Computed values

formula, symmetry, system, functional, result
rhombohedral CdZnO2(11-20) surface, R3m, 6.7 Å slab, PBEsol, computed min. direct gap 0.879 eV
Hf3CN2, P21/m, -, r²SCAN, mean density of states in a window of roughly ±0.4 eV centred on EF 0.242 states/eV per atom